Calculated properties

An O atom (bonded to 1 In, 1 Ga and 2 Zn; to 1 In, 1 Ga and 1 Zn without the defect; 2.94 Å from the defect) at an O vacancy with one H 2.2 Å away (charge -1; as H on metal; the missing O was bonded to 2 In and 2 Ga; the metals nearest to the vacant site are In at 1.5 Å, Zn at 1.7 Å, In at 2.3 Å, Ga at 2.8 Å and Ga at 3.7 Å) in amorphous In-Ga-Zn oxide (In:Ga:Zn = 4:2:3) was studied in HSE06 on r2SCAN geometries (remark: such values missed their lab check; a learned potential made the glass; metals trap two of the electrons, and in HSE06 such forms are almost never as stable as charge +1), where its quadrupole coupling C_Q of ¹⁷O equals 3.49 MHz.
the 1:1 reaction of gaseous Co2(CO)8 and SiH2I2 yielding solid Co2Si plus 8 CO and 2 HI in the gas phase was studied in r2SCAN+rVV10//rev-vdW-DF2 (remark: this method missed its lab check, putting depositions too far uphill), where its electronic reaction energy equals 6.56 eV, its reaction free energy with each gas at 1 bar (200 °C) equals 0.64 eV, its reaction free energy with each gas at 1 bar (300 °C) equals -0.47 eV and its reaction free energy with each gas at 1 bar (400 °C) equals -1.58 eV.
Within DFT-r2SCAN, an O atom (bonded to 1 In and 2 Zn; to 2 In and 2 Zn without the defect; 3.05 Å from the defect) at an O vacancy (charge +2; the missing O was bonded to 2 In and 2 Zn; nearest metals Zn at 2.1 Å, In at 2.3 Å, Zn at 2.5 Å, In at 3.0 Å and In at 3.6 Å) in amorphous In-Zn oxide (In:Zn = 1:1) (remark: not checked against measurements; a learned potential made the glass; includes a lasting rearrangement of the glass; without the cell's charged background, about 0.2 eV higher per unit of positive charge; with the core hole its sign may differ) is found to have an initial-state O 1s binding-energy shift (relative to its element's mean in the defect-free film) of 0.53 eV and an initial-state O 1s binding-energy shift (relative to the same atom without the defect) of 0.31 eV.
the dissociation of adsorbed SiI3OCH3 into adsorbed SiI2OCH3 and I on the O-covered, Si-terminated NbSi2(10-12) surface (11.7 O nm⁻²) (1.53 nm² cell) was studied in optB88-vdW//rev-vdW-DF2 (remark: the same calculation in rev-vdW-DF2 missed its lab check on clean surfaces' barriers; the layer has a lower arrangement that the search missed; the surface itself rearranges; the layer rearranges into a higher form than its reference, and a lower one may exist; may include a further rebuilding of the surface; it binds differently on the clean surface), where its energy of the transition state less that on the clean surface, both relative to the gas equals 0.27 eV.
The etch step (*Ge)(*GeH)2GeF + HF(g) + HF(g) → (*GeH)2GeF2 + *GeH + HF(g) (HF breaking the Ge-Ge back bond, with a second HF as the proton's relay) on Ge(110), with one H on each top Ge atom (1.36 nm² cell) was studied in r2SCAN+rVV10, where its zero-point correction to the co-adsorption energy of both molecules before reaction equals 0.14 eV and its zero-point correction to the reaction energy (from the separated reactants to the separated products) equals 0.00 eV.
An O atom (bonded to 1 In and 2 Ga at 1.82 to 2.08 Å) (the higher in coupling of 2 such) in amorphous In-Ga oxide (In:Ga = 1:5) (defect-free, quenched sample 5) was studied in DFT-r2SCAN (remark: such values missed their lab check; a learned potential made the glass), where its quadrupole coupling C_Q of ¹⁷O equals 5.28 MHz and its field-gradient asymmetry η equals 0.56.
Within DFT-r2SCAN, a Ga atom (bonded to 4 O; 3.39 Å from the defect) at interstitial H (charge -1; as H on metal; nearest metals Ga at 1.7 Å, In at 1.9 Å, Ga at 3.0 Å, Ga at 3.3 Å and In at 3.3 Å) in amorphous InGaO_x (In/Ga = 1/2) (remark: such values missed their lab check; a learned potential made the glass; usually not the lowest form at this charge) is found to have a quadrupole coupling C_Q of ⁷¹Ga of 18.1 MHz and a field-gradient asymmetry η of 0.38.
The band of the antisymmetric deformation of CH3 bonded to C (one mode per cell) at the reacting site before the step Et* + H* → C2H6 (earlier: C2H6 dissociates at a bond to H) on clean Mo(110) surface (1.1 nm² cell) was studied in r2SCAN+rVV10 (remark: such values missed their lab check in r2SCAN+rVV10), where its harmonic wavenumber equals 1344 cm-1 and its harmonic wavenumber with D in place of H equals 960 cm-1.
Within HSE06 at r2SCAN's lattice, Mg on Si's site next to P on C's site in 4H-SiC [P63mc] (4H polytype, charge -1, C3v symmetry, local vibrational mode: the 2nd highest of 5, mostly of atoms other than the defect's Mg) (remark: may lie within the host's longitudinal optical band) is found to have a harmonic wavenumber of 973 cm-1.
a single Co adatom on diamond(111):H with every top C atom bearing one H was studied in transition-state theory on rev-vdW-DF2 (remark: the same calculation in r2SCAN+rVV10 missed its lab check on barriers; it may desorb before it hops; it has partly or wholly broken a bond of the surface; the prefactor is assumed, and may be tenfold off), where its rate per path of hopping in the easiest direction (25 °C) equals 1.2e-06 s⁻¹, its rate per path of hopping in the easiest direction (100 °C) equals 0.0084 s⁻¹, its rate per path of hopping in the easiest direction (250 °C) equals 230 s⁻¹ and its rate per path of hopping in the easiest direction (400 °C) equals 71000 s⁻¹.
A Zn atom (bonded to 4 O; 3.76 Å from the defect) at an O vacancy (charge 0; the missing O was bonded to 4 Zn; nearest metals Zn at 1.6 Å, Zn at 1.9 Å, Zn at 1.9 Å, Zn at 3.0 Å and In at 3.6 Å) in amorphous indium gallium zinc oxide with an atomic ratio of In:Ga:Zn = 1:1:4 was studied in HSE06 on r2SCAN geometries (remark: such values missed their lab check; a learned potential made the glass), where its quadrupole coupling C_Q of ⁶⁷Zn equals 38.1 MHz.
Within DFT-PBEsol, the band of the C-C stretch of CH3 bonded to C (mixed with the skeletal bend at C bonded to three C and Hf; 2 modes per cell) at the reacting site after the step Si-H* + Hf(MeCp)2Me(OMe) → Si-Hf(MeCp)2(OMe)* + CH4 on H-saturated Si(100)-2×1 (two H per dimer, one on each Si) (1.2 nm² cell) (remark: not checked against measurements; the product may have lower forms; rough, from few k-points) is found to have an infrared intensity (per cell, summed over both in-plane directions) of 91 km/mol.
Within DFT-HSE06, Pd_i in ordered AlSb0.75As0.25 [P-43m] (an ordered alloy, with the pure elements as reservoirs) (remark: a lower state may be missing; a hybrid suits this metal reservoir poorly; not checked against measurements) is found to have a formation energy with Fermi level in mid gap of -0.04 eV, a most stable charge with Fermi level in mid gap of 0.00 e, a formation energy with Fermi level at valence band top (charge +1) of -0.15 eV and a formation energy with Fermi level at valence band top (charge 0) of -0.04 eV.
a single Co adatom on the Ru(0001) surface whose outermost layer is one-quarter Bi was studied in DFT-PBEsol (remark: the same calculation in r2SCAN+rVV10 missed its lab check on metal adatoms; the adatom is metastable, as it's lower once it enters or rearranges the surface; the clean slab's structure differs between functionals; the added element's arrangement is assumed), where its adsorption energy from the free atom (negative if bound) equals -4.427 eV.
B on Ga's site next to a vacancy of As in zinc-blende GaAs [F-43m] (charge +3, C3v symmetry, local vibrational mode: the highest of 2, 2-fold degenerate) was studied in DFT-r2SCAN, where its isotope shift of the harmonic wavenumber (¹⁰B in place of ¹¹B at the defect's B) equals 27.7 cm-1.
Within DFT-r2SCAN, a free-standing 2.97 nm thick (112) film of Al3Ti [I4/mmm] (D022 structure, 13 atomic layers, 300 K, current along [1-10]) (remark: not checked against measurements; magnetic here, unlike the bulk, perhaps spuriously; functionals differ widely on its moments) is found to have a ballistic conductance per width (Fermi level shifted by -0.2 eV) of 12.9 G₀/nm, a ballistic conductance per width (Fermi level shifted by -0.1 eV) of 12.7 G₀/nm, a ballistic conductance per width (Fermi level shifted by +0.1 eV) of 11.1 G₀/nm and a ballistic conductance per width (Fermi level shifted by +0.2 eV) of 10.7 G₀/nm.